First-principles data

Compound & Symmetry & Case & Method & Remark & Surface energy [J/m2] \\
\hline
BaCu2S2 (001) surface & Pnma, orthorhombic & t_film = 10.2 Å & r2SCAN & - & 0.6 \\
BaAgBi & P-6m2 & (11-20) surface, 12.2 Å film & PBEsol & - & 0.7 \\
ZrRuIrAl (110) surface & F-43m, cubic & t_film = 4.4 Å & r2SCAN & - & 2.2 \\
Pt2AuZn3 (110) surface & P4/mmm, tetragonal & t_film = 4.0 Å & HSE06 & doubtful: it includes the strain energy of another functional's geometry & 1.4 \\
Ni2CuIn2 & P3m1 & (11-20) surface, 8.4 Å film & PBEsol & - & 1.2 \\
Rh3Cu (11-20) surface & R-3m, rhombohedral & t_film = 4.0 Å & PBEsol & - & 2.6 \\
AgCu2 (110) surface & I4/mmm, tetragonal & t_film = 7.7 Å & HSE06 & doubtful: it includes the strain energy of another functional's geometry & 1.1 \\
C40 vanadium disilicide (11-20) surface & P6_422, hexagonal & t_film = 9.8 Å & PET-OMat-S (machine-learned potential) & - & 2.1 \\